When the Co adatom on pseudomorphic 2 ML Rh/Ru(0001) is calculated with transition-state theory on r2SCAN+rVV10 with PBEsol's prefactor (remark: not checked against measurements; the program warned about an electronic state; the slab's magnetism may be an artefact; the added element's arrangement is assumed; only a scale, as the barrier is under 3 kT), the single-path hopping rate in the most favorable direction at 400 °C is 1.8e+11 s⁻¹.
We ran DFT-r2SCAN on a Ga atom (bonded to 4 O and 1 H; to 4 O without the defect; 1.72 Å from the defect) at interstitial H (charge -1; as H on metal; nearest metals Zn at 1.7 Å, Ga at 1.7 Å, Ga at 2.7 Å, Zn at 2.8 Å and Zn at 3.1 Å) in amorphous Ga-Zn oxide (Ga:Zn = 1:2) (remark: not checked against measurements; a learned potential made the glass; usually not the lowest form at this charge; without the cell's charged background, about 0.2 eV higher per unit of positive charge; with the core hole its sign may differ) and found that its initial-state Ga 1s binding energy relative to the average for gallium in the defect-free film is 0.20 eV and its ΔE_B(Ga 1s, initial state) with respect to the same site in the defect-free cell is 0.11 eV.
We ran HSE06 on r2SCAN geometries on a Ga atom (bonded to 4 O at 1.78 to 1.94 Å) in amorphous InGaO_x (In/Ga = 1/5) (defect-free, quenched sample 6) (remark: such values missed their lab check; a learned potential made the glass; the sign means little, as η is near 1) and found that its quadrupole interaction constant C_Q of the ⁷¹Ga nucleus is -18.0 MHz.
When an O atom (bonded to 2 In and 1 Zn; 3.59 Å from the defect) at interstitial H (charge -1; as H on metal; nearest metals Zn at 1.7 Å, Zn at 1.8 Å, In at 3.0 Å, Ga at 3.0 Å and In at 3.2 Å) in In-Ga-Zn oxide (amorphous, 2:1:2 metal atomic ratio) is calculated with LAK on r2SCAN geometries (remark: such values missed their lab check; a learned potential made the glass; usually not the lowest form at this charge), the ¹⁷O quadrupole coupling constant (C_Q) is 5.38 MHz.
When the third transition state in the aqueous cleavage of the Si-N bond of Si(OSi(OH)3)(OH)2-NHSiH3 (a cluster model of nitride with silica on it) by OH⁻ with N(CH3)4⁺ (3 further explicit waters, etchant at 1 mol/L, its parts already together, associative path; at this point: Si-N breaks) is calculated with ωB97M-V/SMD//B3LYP-D4, the Si-N WBO (bond to leaving group) is 0.19, the IAO partial charge of the central Si is 1.89 e and the leaving-nitrogen IAO charge is -0.97 e.
We ran HISS + one-dimensional multiphonon theory with HSE06 coupling on Li on Ga's site next to Mg on Ga's site in wurtzite GaN in P63mc (net spin 1 μB at charge 0 and 2 μB at charge -1, in a metastable form at charge -1) (remark: a lower electronic state was found; such values missed their lab check badly, and real capture can be far faster) and found that its electron-capture cross section of the 0 charge state at 300 K, direct multiphonon process is 4.4e-14 cm².
When a Zn atom (bonded to 3 O; to 4 O without the defect; 1.83 Å from the defect) at an O vacancy (charge 0; the missing O was bonded to 1 Ga and 3 Zn; nearest metals Zn at 1.4 Å, Zn at 1.8 Å, Zn at 1.9 Å, Ga at 3.0 Å and Zn at 3.4 Å) in amorphous GaZnO_x (Ga/Zn = 1/5) is calculated with LAK on r2SCAN geometries (remark: such values missed their lab check; a learned potential made the glass; includes a lasting rearrangement of the glass), the ⁶⁷Zn quadrupole coupling C_Q (eQV_zz/h) is 23.5 MHz.
When a scandium–boron defect pair (Sc_{Al}–B_{Al}) in aluminum nitride (charge +1, spin 1/2, about Cs symmetry, nucleus: Al with 4 N at 1.87 to 1.93 Å, 1.93 Å from the atom with the most spin) is calculated with PBEsol on HSE06 geometries (remark: the isotropic part lacks core polarization), the ²⁷Al isotropic hyperfine coupling constant is -19.7 MHz and the ²⁷Al dipolar hyperfine coupling b (A_∥ = a_iso + 2b) is 0.98 MHz.